First-principles data

| compound | system | theory | remark | core-level V 2p3/2 binding-energy shift (relative to V bonded to O and 3 Cl in gaseous VOCl3) [eV] |
|---|---|---|---|---|
| OH-terminated α-cristobalite SiO$_2$(101) bearing 4.9 single Si–OH groups per square nanometer | V atom (in Cl2HOV; bonded to O and 2 Cl, and to O of the surface) of the adsorbed product of the step O-VCl3* + H2O → O-VCl2(OH)* + HCl (earlier: VCl4 binds at O-H and loses Cl as HCl), coverage 0.61 per nm² | HSE06 ΔSCF on r2SCAN+rVV10 geometries | not checked against measurements; the product may have lower forms; less sure, as electrons probably drifted into a level that the hole pulls down; about the mean of a spin-split line; less sure for a transition metal in a compound | -1.90 |